{"compound": "bare tungsten(110)", "system": "Mo(C6H6)2 adsorbed on a full inhibitor layer of aniline (bound by aniline → C6H6N* + ½ H2; 2.7 per nm²), less one molecule per cell,, 1.48 nm² cell", "method": "r2SCAN+rVV10", "remark": "not checked against measurements; a structure isn't fully relaxed", "molecular adsorption energy (negative if bound) [eV]": -1.07}
{"compound": "clean (100) surface of TiN", "system": "bis(ethylcyclopentadienyl)ruthenium adsorbed on a full inhibitor layer of pyrrole (bound by pyrrole → C4H4N* + ½ H2; 3.9 per nm²), 1.78 nm² cell", "method": "r2SCAN+rVV10", "remark": "not checked against measurements; its electronic state is in doubt", "molecular adsorption energy (negative if bound) [eV]": -0.70}
{"compound": "OH/NH-covered β-Si3N4(0001), with 6.0 OH nm⁻² and 6.0 NH nm⁻²", "system": "bis(ethylbenzene)molybdenum adsorbed, 1.50 nm² cell", "method": "HSE06-D3(BJ)//r2SCAN+rVV10", "remark": "not checked against measurements; the slab has a lower form", "molecular adsorption energy (negative if bound) [eV]": -0.99}
{"compound": "bare copper(111)", "system": "RuO4 adsorbed on a full inhibitor layer of butyl(dimethylamino)dimethylsilane (bound by SiMe2(nBu)(NMe2) → SiC8H20N* + ½ H2; 1.3 per nm²), less one molecule per cell,, 1.48 nm² cell", "method": "optB88-vdW//r2SCAN+rVV10", "remark": "not checked against measurements; a better pose may have been missed", "molecular adsorption energy (negative if bound) [eV]": -2.95}
{"compound": "model of the native oxide film on cobalt, wurtzite CoO(0001) with bridging OH at a surface density of 5.7 nm⁻²", "system": "MoO2Cl2 adsorbed on a full inhibitor layer of butylphosphonic acid (bound by BuPO3H2 → PC4H10O3* + H*; 2.8 per nm²), 1.40 nm² cell", "method": "HSE06-D3(BJ)//r2SCAN+rVV10", "remark": "not checked against measurements; includes a rearrangement of the surface", "molecular adsorption energy (negative if bound) [eV]": -1.28}
{"compound": "bare Ru(0001)", "system": "tricarbonyl(trimethylenemethane)ruthenium adsorbed on a full inhibitor layer of phenol (bound by phenol → C6H5O* + ½ H2; 2.5 per nm²), less one molecule per cell,, 1.57 nm² cell", "method": "r2SCAN+rVV10", "remark": "not checked against measurements", "molecular adsorption energy (negative if bound) [eV]": -4.00}
{"compound": "hydroxylated rutile SnO2(110), with 4.7 terminal OH and 4.7 bridging OH per nm²", "system": "tricarbonyl(trimethylenemethane)ruthenium adsorbed, 1.29 nm² cell", "method": "rev-vdW-DF2//r2SCAN+rVV10", "remark": "not checked against measurements; sensitive to the slab's thickness", "molecular adsorption energy (negative if bound) [eV]": -0.44}
{"compound": "bare C54-TiSi2(001)", "system": "H2O adsorbed on a full inhibitor layer of acetic acid (bound by AcOH → C2H3O2* + H*; 3.2 per nm²), 1.57 nm² cell", "method": "rev-vdW-DF2//r2SCAN+rVV10", "remark": "r2SCAN+rVV10 missed its lab check on layers' densities and losses; includes a rearrangement of the surface; the slab has a lower form", "molecular adsorption energy (negative if bound) [eV]": -0.78}